Computed values

Formula & Case & Functional & Remark & Isotropic hf interaction constant a of ⁶⁹Ga [MHz] & Anisotropic part (A∥ − a$_{iso}$)/2 of the ⁶⁹Ga hyperfine interaction [MHz] \\
\hline
alpha-GaN & Ru at the Ga position, charge 0, spin 1/2, about Cs symmetry, nucleus: Ga with 4 N at 1.94 to 1.95 Å, 3.17 Å from the atom with the most spin, mean of 2 alike & DD-PBE0 on HSE06 geometries & the isotropic part lacks core polarization & -13.0 & 1.28 \\